DFT results

Task: estimate the SevenNet-l3i5 (machine-learned potential) result for ScAu<sub>2</sub>LaO<sub>4</sub> (#12).
Answer: mean atomic volume 16.9 Å³/atom

Task: estimate the EAM (force field) result for CoNi4Cu3 (Cmm2).
Answer: lowest zone-centre optic mode frequency (negative when imaginary) 126.7 cm^-1

Q: What does r2SCAN give for Cu<sub>6</sub>SrF<sub>8</sub> (#148)?
A: The electron effective mass is 1.09 mₑ.

Task: estimate the PET-OMat-S (machine-learned potential) result for Ta8Cr (I4/mmm).
Answer: lowest zone-centre optic mode frequency (negative when imaginary) 69.63 cm^-1